At the HSE06-D3(BJ)//r2SCAN+rVV10 with a ωB97M-V cluster correction level, the etch step (*O)SiF3 + HF(g) + H2O(g) → *OH + H2O(g) + SiF4(g) (HF breaking the last Si-O back bond, with H2O as the proton's relay; once the site has reacted with 1 HF) on amorphous SiO2 surface with 4.1 fluorine atoms per square nanometer (reaction site: Si, initial bonds to F: 1.56, 1.57 and 1.57 Å, to O: 1.61 Å, bond broken: 1.61 Å, cell area: 1.45 nm²) (remark: not checked against measurements; one patch of a glass that a learned potential made; one site of one small amorphous model; the surface is metastable, as it has a lower form) shows a co-adsorption energy of both molecules before reaction (negative if bound) of -0.88 eV, a reaction energy (from the separated reactants to the separated products) of -0.20 eV, a reaction energy (from the separated reactants to the adsorbed products, before desorption) of -1.15 eV and a desorption energy of both gaseous products of 0.95 eV.
At the rev-vdW-DF2//r2SCAN+rVV10 level, the etch step (*N)2(*NH)Si(OH) + HF(g) + H2O(g) → (*N)2SiF(OH)···*NH2 + H2O(g) (HF adding across the Si-N back bond (to *NH), with H2O as the proton's relay) on NH2/NH-terminated β-Si3N4(0001) (6.0 NH2/nm², 6.0 NH/nm²) (computational cell spanning 1.50 nm² in the surface plane) (remark: not checked against measurements; a proton is already shared or passed in the adsorbed state) shows a co-adsorption energy of both molecules before reaction (negative if bound) of -1.32 eV.